Calculated properties

Task: estimate the LAK on r²SCAN geometries result for heavily doped Ge (Fd-3m) with Zn substituting for 0.781% of the host atoms (3.4×10²⁰ cm⁻³) (periodic array of neutral dopants, at the undoped r2SCAN lattice, no spin-orbit coupling, conduction band edge taken at L) (remark: the same calculation in HSE06 missed its lab check).
Answer: absorption-edge blueshift of the pristine host in the rigid-band approximation (RBA) at equivalent hole doping 0.589 eV, rigid-band m*_opt of the dopant-free host at matched hole concentration 0.296 mₑ and unscreened plasma energy Ep for an equal density of holes in the frozen band structure of the undoped crystal 1.78 eV

Task: estimate the r²SCAN on r²SCAN+rVV10 geometries result for phosphorus-doped γ-InSe, R3m, with P substituting for 6.25% of the Se atoms (1.1×10²¹ /cm³) (bulk layered crystal, periodic array of neutral dopants, site beside 3 In (in its layer's lower half, along z), at the undoped r2SCAN+rVV10 lattice, site symmetry 3m, no spin-orbit coupling) (remark: the same calculation in HSE06 missed its lab check; another form is close in energy, and other methods may prefer it).
Answer: blue shift of the absorption edge 0.646 eV

Task: estimate the TASK on r²SCAN geometries result for InP (F-43m) with Ca on 3.12% of the In sites (6.1×10²⁰ cm⁻³) (periodic array of neutral dopants, at the undoped r2SCAN+rVV10 lattice, no spin-orbit coupling) (remark: the same calculation in HSE06 missed its lab check).
Answer: absorption-edge blueshift of the pristine host in the rigid-band approximation (RBA) at equivalent hole doping 0.329 eV, rigid-band m*_opt of the dopant-free host at matched hole concentration 0.497 mₑ and unscreened plasma energy Ep for an equal density of holes in the frozen band structure of the undoped crystal 1.30 eV

Q: What does TASK on r²SCAN geometries give for the F-43m InSb host with calcium incorporated at 3.12% of the indium lattice positions (4.5×10²⁰ cm⁻³) (periodic array of neutral dopants, at the undoped r2SCAN+rVV10 lattice, no spin-orbit coupling) (remark: the same calculation in HSE06 missed its lab check)?
A: The absorption-edge blueshift of the pristine host in the rigid-band approximation (RBA) at equivalent hole doping is 0.407 eV, the rigid-band m*_opt of the dopant-free host at matched hole concentration is 0.362 mₑ and the unscreened plasma energy Ep for an equal density of holes in the frozen band structure of the undoped crystal is 1.31 eV.

Q: What does r²SCAN give for Zn-site-doped InGaZnO4 (R3m, Ta/(Ta + Zn) = 6.25 at.%, N_Ta = 7.7×10²⁰ cm⁻³) (crystal with Ga and Zn in separate layers, periodic array of neutral dopants, at the undoped r2SCAN lattice, site symmetry m, no spin-orbit coupling) (remark: the same calculation in HSE06 missed its lab check)?
A: The ΔEBM (pristine host, rigid-band model, equal electron density) is 1.749 eV, the rigid-band conductivity effective mass of the pure host at the same free-electron density is 0.607 mₑ and the unscreened ħω_p (undoped host, rigid bands, same electron concentration) is 2.29 eV.